First-principles data

r2SCAN gives Li2Pt3B [P4332] a Pt-5d N(E$_{F}$) per eV per Pt atom of 0.30 and a B-2p N(E$_{F}$) per eV per B atom of 0.40.

r2SCAN gives Ag3Zn7Al2 [P2/m] an Ag-4d N(E$_{F}$) per eV per Ag atom of 0.040, a Zn-3d N(E$_{F}$) per eV per Zn atom of 0.006 and an Al-3p N(E$_{F}$) per eV per Al atom of 0.31.

r2SCAN predicts that PtRhO$_{4}$ [P2/m, #10] has a Pt-5d N(E$_{F}$) per eV per Pt atom of 0.31, a Rh-4d N(E$_{F}$) per eV per Rh atom of 0.80 and an O-2p N(E$_{F}$) per eV per O atom of 0.26.

r2SCAN gives CaY3Ir [P21/m] a Ca-3d N(E$_{F}$) per eV per Ca atom of 0.66, an Y-4d N(E$_{F}$) per eV per Y atom of 0.87 and an Ir-5d N(E$_{F}$) per eV per Ir atom of 0.17.

r2SCAN gives Ti$_{10}$Ge$_{6}$C [P$\bar{3}$1m, #162] a Ti-3d N(E$_{F}$) per eV per Ti atom of 0.79, a Ge-4s N(E$_{F}$) per eV per Ge atom of 0.002, a Ge-4p N(E$_{F}$) per eV per Ge atom of 0.067 and a C-2p N(E$_{F}$) per eV per C atom of 0.056.

r2SCAN gives Pd$_{4}$Au$_{2}$Al [P1, #1] a Pd-4d N(E$_{F}$) per eV per Pd atom of 0.30, an Au-5d N(E$_{F}$) per eV per Au atom of 0.11 and an Al-3p N(E$_{F}$) per eV per Al atom of 0.28.

r2SCAN gives Ba$_{2}$La$_{3}$Sn$_{4}$ [P2$_{1}$/c, #14] a Ba-5d N(E$_{F}$) per eV per Ba atom of 0.19, a La-5d N(E$_{F}$) per eV per La atom of 0.42, a La-4f N(E$_{F}$) per eV per La atom of 0.031, a Sn-5s N(E$_{F}$) per eV per Sn atom of 0.007 and a Sn-5p N(E$_{F}$) per eV per Sn atom of 0.10.

r2SCAN gives HfAu6Al [C2/m] a Hf-5d N(E$_{F}$) per eV per Hf atom of 0.56, an Au-5d N(E$_{F}$) per eV per Au atom of 0.058 and an Al-3p N(E$_{F}$) per eV per Al atom of 0.24.

r2SCAN gives Zr$_{3}$Cu$_{2}$Zn$_{4}$ [Cccm, #66] a Zr-4d N(E$_{F}$) per eV per Zr atom of 1.34, a Cu-3d N(E$_{F}$) per eV per Cu atom of 0.16 and a Zn-3d N(E$_{F}$) per eV per Zn atom of 0.020.

r2SCAN predicts that TiFeCuAl [F$\bar{4}$3m, #216] has a Ti-3d N(E$_{F}$) per eV per Ti atom of 1.16, a Fe-3d N(E$_{F}$) per eV per Fe atom of 0.47, a Cu-3d N(E$_{F}$) per eV per Cu atom of 0.22 and an Al-3p N(E$_{F}$) per eV per Al atom of 0.31.

r2SCAN gives TiPd$_{8}$Cu$_{2}$ [C2/m, #12] a Ti-3d N(E$_{F}$) per eV per Ti atom of 0.35, a Pd-4d N(E$_{F}$) per eV per Pd atom of 0.48 and a Cu-3d N(E$_{F}$) per eV per Cu atom of 0.14.

r2SCAN predicts that CeCuIn [P$\bar{6}$2m, #189] has a Ce-5d N(E$_{F}$) per eV per Ce atom of 0.75, a Ce-4f N(E$_{F}$) per eV per Ce atom of 0.86, a Cu-3d N(E$_{F}$) per eV per Cu atom of 0.064, an In-5s N(E$_{F}$) per eV per In atom of 0.018 and an In-5p N(E$_{F}$) per eV per In atom of 0.35.

r2SCAN gives La$_{4}$PtIn$_{12}$ [Im$\bar{3}$m, #229] a La-5d N(E$_{F}$) per eV per La atom of 0.30, a La-4f N(E$_{F}$) per eV per La atom of 0.078, a Pt-5d N(E$_{F}$) per eV per Pt atom of 0.10, an In-5s N(E$_{F}$) per eV per In atom of 0.050 and an In-5p N(E$_{F}$) per eV per In atom of 0.14.

r2SCAN predicts that Hf$_{3}$Zn$_{2}$Ga$_{4}$ [C2/m, #12] has a Hf-5d N(E$_{F}$) per eV per Hf atom of 0.43, a Zn-3d N(E$_{F}$) per eV per Zn atom of 0.010, a Ga-4s N(E$_{F}$) per eV per Ga atom of 0.009 and a Ga-4p N(E$_{F}$) per eV per Ga atom of 0.077.

r2SCAN gives Ag$_{5}$Au$_{5}$Sn$_{2}$ [C2/m, #12] an Ag-4d N(E$_{F}$) per eV per Ag atom of 0.047, an Au-5d N(E$_{F}$) per eV per Au atom of 0.079, a Sn-5s N(E$_{F}$) per eV per Sn atom of 0.086 and a Sn-5p N(E$_{F}$) per eV per Sn atom of 0.55.

r2SCAN gives Ti$_{3}$RuPd$_{4}$ [P4/mmm, #123] a Ti-3d N(E$_{F}$) per eV per Ti atom of 0.66, a Ru-4d N(E$_{F}$) per eV per Ru atom of 0.17 and a Pd-4d N(E$_{F}$) per eV per Pd atom of 0.15.

r2SCAN+rVV10 gives Ba$_{8}$IrAg$_{2}$ [C2/m, #12] a Ba-5d N(E$_{F}$) per eV per Ba atom of 0.68, an Ir-5d N(E$_{F}$) per eV per Ir atom of 0.11 and an Ag-4d N(E$_{F}$) per eV per Ag atom of 0.019.

r2SCAN gives CaMgPtSn [Cmc2$_{1}$, #36] a Ca-3d N(E$_{F}$) per eV per Ca atom of 0.32, a Pt-5d N(E$_{F}$) per eV per Pt atom of 0.15, a Sn-5s N(E$_{F}$) per eV per Sn atom of 0.029 and a Sn-5p N(E$_{F}$) per eV per Sn atom of 0.39.

r2SCAN predicts that Mg$_{2}$InSn$_{3}$ [P4/mmm, #123] has an In-5s N(E$_{F}$) per eV per In atom of 0.13, an In-5p N(E$_{F}$) per eV per In atom of 0.24, a Sn-5s N(E$_{F}$) per eV per Sn atom of 0.072 and a Sn-5p N(E$_{F}$) per eV per Sn atom of 0.50.

r2SCAN predicts that SrMgIn$_{3}$ [I$\bar{4}$m2, #119] has a Sr-4d N(E$_{F}$) per eV per Sr atom of 0.27, an In-5s N(E$_{F}$) per eV per In atom of 0.032 and an In-5p N(E$_{F}$) per eV per In atom of 0.24.

r2SCAN+rVV10 gives Y$_{6}$PtTe$_{5}$ [C2/m, #12] an Y-4d N(E$_{F}$) per eV per Y atom of 0.35, a Pt-5d N(E$_{F}$) per eV per Pt atom of 0.069, a Te-5s N(E$_{F}$) per eV per Te atom of 0.002 and a Te-5p N(E$_{F}$) per eV per Te atom of 0.044.

r2SCAN predicts that Ba$_{10}$TiRu$_{4}$O$_{20}$ [Fmm2, #42] has a Ba-5d N(E$_{F}$) per eV per Ba atom of 0.038, a Ti-3d N(E$_{F}$) per eV per Ti atom of 0.001, a Ru-4d N(E$_{F}$) per eV per Ru atom of 1.35 and an O-2p N(E$_{F}$) per eV per O atom of 0.12.

r2SCAN gives Pd12Cu6Sn [R-3] a Pd-4d N(E$_{F}$) per eV per Pd atom of 0.62, a Cu-3d N(E$_{F}$) per eV per Cu atom of 0.16, a Sn-5s N(E$_{F}$) per eV per Sn atom of 0.074 and a Sn-5p N(E$_{F}$) per eV per Sn atom of 0.30.

r2SCAN gives NiIrPt [P4/nmm, #129] a Ni-3d N(E$_{F}$) per eV per Ni atom of 1.05, an Ir-5d N(E$_{F}$) per eV per Ir atom of 0.99 and a Pt-5d N(E$_{F}$) per eV per Pt atom of 0.87.

r2SCAN+rVV10 gives Ra4PoI5 [Immm] a Ra-6d N(E$_{F}$) per eV per Ra atom of 0.70, a Po-6p N(E$_{F}$) per eV per Po atom of 0.031 and an I-5p N(E$_{F}$) per eV per I atom of 0.027.

r2SCAN gives V$_{3}$SiB$_{4}$ [Pmmm, #47] a V-3d N(E$_{F}$) per eV per V atom of 0.94, a Si-3p N(E$_{F}$) per eV per Si atom of 0.094 and a B-2p N(E$_{F}$) per eV per B atom of 0.062.

r2SCAN+rVV10 predicts that Bi$_{2}$CrSe$_{4}$ [C2/m, #12] has a Bi-6s N(E$_{F}$) per eV per Bi atom of 0.007, a Bi-6p N(E$_{F}$) per eV per Bi atom of 0.11, a Cr-3d N(E$_{F}$) per eV per Cr atom of 0.43 and a Se-4p N(E$_{F}$) per eV per Se atom of 0.075.

r2SCAN gives Sc$_{8}$RhCu$_{2}$ [C2/m, #12] a Sc-3d N(E$_{F}$) per eV per Sc atom of 0.45, a Rh-4d N(E$_{F}$) per eV per Rh atom of 0.14 and a Cu-3d N(E$_{F}$) per eV per Cu atom of 0.046.

r2SCAN predicts that Sc14HfNb [Amm2] has a Sc-3d N(E$_{F}$) per eV per Sc atom of 0.90, a Hf-5d N(E$_{F}$) per eV per Hf atom of 0.70 and a Nb-4d N(E$_{F}$) per eV per Nb atom of 0.80.

r2SCAN gives ScMgRh$_{5}$P$_{2}$ [P4/mmm, #123] a Sc-3d N(E$_{F}$) per eV per Sc atom of 0.25, a Rh-4d N(E$_{F}$) per eV per Rh atom of 0.86 and a P-3p N(E$_{F}$) per eV per P atom of 0.23.

r2SCAN gives Mg$_{4}$PdCu$_{3}$ [P4/mmm, #123] a Pd-4d N(E$_{F}$) per eV per Pd atom of 0.13 and a Cu-3d N(E$_{F}$) per eV per Cu atom of 0.058.

r2SCAN predicts that Pt$_{2}$AgAu$_{4}$ [P1, #1] has a Pt-5d N(E$_{F}$) per eV per Pt atom of 0.60, an Ag-4d N(E$_{F}$) per eV per Ag atom of 0.054 and an Au-5d N(E$_{F}$) per eV per Au atom of 0.094.